First-principles data

compound & symmetry & case & theory & total magnetic moment change ΔM upon vacancy formation [Bohr magnetons] \\
\hline
Li2Sr2Mg2SiTeSe2 & P-3m1 & neutral tellurium-site vacancy (VTe) & r2SCAN & 0.00 \\
LiGaWTeO8 & P2 & neutral oxygen-site vacancy (VO) & r2SCAN & 0.00 \\
CaPb2MgO6 & R-3 & neutral O vacancy & r2SCAN & 0.00 \\
KMg2V4Si8O24 & P2 & neutral oxygen-site vacancy (v_O) & r2SCAN & 1.88 \\
K-jarosite (KFe3(SO4)2(OH)6) & - & neutral oxygen-site vacancy (VO) & r²SCAN+U & 0.00 \\
(NO2)SbF6 (nitronium hexafluoroantimonate) & Cmmm & neutral antimony-site vacancy (VSb) & r²SCAN+rVV10 & 1 \\
Zn2As2O7 & Fdd2 & neutral O vacancy & r2SCAN & 0.00 \\
Sr3BiI3 & Pm-3m & neutral iodine-site vacancy (VI) & r²SCAN+rVV10 & 1 \\
Bi4W2TeO15 & P1 & neutral oxygen-site vacancy (VO) & r²SCAN+U & 0.00 \\
rutile-type cobalt(II) fluoride & - & neutral cobalt-site vacancy (VCo) & r²SCAN+U & 1 \\
Mn2Pt5Cu & Cmmm & neutral manganese-site vacancy (VMn) & r2SCAN & -4.84 \\
CuAu-I ordered InGaAs2 & P-4m2 & neutral gallium-site vacancy (VGa) & r²SCAN+rVV10 & 0.00 \\
HfTi2AlN & Cmcm & neutral nitrogen-site vacancy (VN) & r2SCAN & 0.00 \\
Na3Bi3Se4S2 & P-3m1 & neutral bismuth-site vacancy (VBi) & r²SCAN+rVV10 & 1 \\
rock-salt nickel oxide & - & neutral nickel-site vacancy (VNi) & r²SCAN+U & 0.00 \\
W4CoIr3 & Pmm2 & neutral cobalt-site vacancy (VCo) & r2SCAN & 0.89 \\